[DFT (LDA)] Si2GeN4 (#11), -2% uniaxial strain along [100]: longest distance from Ge to its first shell of neighbours = 1.832 Å, mean transverse strain = 0.572 %
[DFT-PBEsol] Ge5Sn (#10), +1.2% biaxial strain in the (001) plane: longest distance from Ge to its first shell of neighbours = 2.625 Å, strain normal to the (001) plane = -0.571 %
[DFT (r2SCAN)] Sn3Si3C2Ge4 (#25), +1% biaxial strain in the (100) plane: longest distance from Ge to its first shell of neighbours = 2.590 Å, strain normal to the (100) plane = -0.712 %
[DFT-PBEsol] PtNiGeSi (Pmn21), -0.8% uniaxial strain along [001]: longest distance from Ge to its first shell of neighbours = 2.828 Å, mean transverse strain = 0.269 %
[DFT-PBEsol] W3GeSi5 (#8), -3% biaxial strain in the (010) plane: longest distance from Ge to its first shell of neighbours = 2.643 Å, strain normal to the (010) plane = 1.098 %
[DFT-PBEsol] CoCuGe2 (Pmn21), -0.5% biaxial strain in the (100) plane: longest distance from Ge to its first shell of neighbours = 2.840 Å, strain normal to the (100) plane = 0.675 %
[DFT-PBEsol] GeSiN2O (Cm), -1.5% biaxial strain in the (001) plane: longest distance from Ge to its first shell of neighbours = 1.833 Å, strain normal to the (001) plane = 0.319 %
[DFT-PBEsol] Ge3Si (#12), +0.8% biaxial strain in the (100) plane: longest distance from Ge to its first shell of neighbours = 2.479 Å, strain normal to the (100) plane = -0.324 %